cubic perovskite BaSnO$_3$, W incorporated on the Sn sublattice ($\mathrm{W_{Sn}}$), 1 in 8 by WC (remark: doubtful: it includes the strain energy of another functional's geometry) -> energy of substitution -2.2 eV
rocksaline MgMoN$_2$, Lu incorporated on the Mg sublattice ($\mathrm{Lu_{Mg}}$), 1 in 8 by r²SCAN (remark: doubtful) -> energy of substitution 0.3 eV
RhNi$_3$Al$_4$ in P4/mmm, Mn incorporated on the Ni sublattice ($\mathrm{Mn_{Ni}}$) (site 1 of 2), 1 in 12 by HSE -> energy of substitution 2.4 eV
CdIn2O4 in I41/amd, Y substituting for Cd, 1 in 4 by PET-OMat-S (machine-learned potential) -> energy of substitution -4.9 eV
Ni$_8$AgCu$_4$Sn$_3$ in Pmmm, Ge incorporated on the Sn sublattice ($\mathrm{Ge_{Sn}}$) (site 1 of 2), 1 in 6 by r²SCAN+rVV10 -> energy of substitution -0.3 eV
Ag$_2$Cu$_2$O$_3$ in Fddd, P incorporated on the O sublattice ($\mathrm{P_{O}}$) (next to 4 Cu), 1 in 12 by r²SCAN (remark: doubtful) -> energy of substitution 2.1 eV
MnPdTe in R3m, Fe substituting for Mn, 1 in 8 by r²SCAN (remark: doubtful: it includes the strain energy of another functional's geometry) -> energy of substitution 1.5 eV
PdSe in P4$_2$/m, Zr incorporated on the Pd sublattice ($\mathrm{Zr_{Pd}}$) (site 2 of 3), 1 in 16 by r²SCAN -> energy of substitution -2.1 eV
Ta$_2$Nb$_4$Si$_5$ in C2/c, Hf incorporated on the Ta sublattice ($\mathrm{Hf_{Ta}}$), 1 in 8 by r²SCAN -> energy of substitution 0.0 eV
Fe$_2$Si in P$\bar{3}$m1, Ge incorporated on the Si sublattice ($\mathrm{Ge_{Si}}$), 1 in 12 by SevenNet-0 (machine-learned potential) -> energy of substitution 0.9 eV
ZrPt$_5$As in P4/mmm, Sn incorporated on the As sublattice ($\mathrm{Sn_{As}}$), 1 in 4 by GGA-PBEsol -> energy of substitution -0.2 eV
YGe$_2$NbO$_8$ in I$\bar{4}$m2, Bi incorporated on the Ge sublattice ($\mathrm{Bi_{Ge}}$) (site 1 of 2), 1 in 6 by DFT-LDA (remark: doubtful: it includes the strain energy of another functional's geometry) -> energy of substitution 4.2 eV
La$_3$Sc$_2$Ge$_3$ in P6$_3$/mcm, Hf incorporated on the Sc sublattice ($\mathrm{Hf_{Sc}}$), 1 in 8 by PET-OMAD-S (machine-learned potential) -> energy of substitution 0.5 eV
Zn$_5$SSe$_2$Te$_2$ in I$\bar{4}$m2, Au incorporated on the Zn sublattice ($\mathrm{Au_{Zn}}$) (next to 4 Te), 1 in 15 by HSE (remark: doubtful: it includes the strain energy of another functional's geometry) -> energy of substitution 1.8 eV
LT-TiPtGe, Ir incorporated on the Ge sublattice ($\mathrm{Ir_{Ge}}$), 1 in 8 by MACE-MPA-0+D3(BJ) (machine-learned potential) -> energy of substitution 2.6 eV
MgCu5 in P6/mmm, Zn substituting for Mg, 1 in 6 by AM05 (remark: doubtful: it includes the strain energy of another functional's geometry) -> energy of substitution 0.9 eV